First-principles data

HSE06 with spin–orbit coupling gives low-temperature monoclinic BaBiO3 (P21/c) a undoped carriers of each sign (600 K) of 2.2e+17 per cm³ and a undoped carriers of each sign (900 K) of 2.8e+18 per cm³.
r2SCAN+rVV10 and r2SCAN predicts that Ca4AsNTe (Cmcm) has an electron Frohlich coupling of 1.35, an electron polaron binding of 41 meV, an electron polaron mass of 0.44 m_e, a hole Frohlich coupling of 1.46, a hole polaron binding of 44 meV and a hole polaron mass of 0.58 m_e.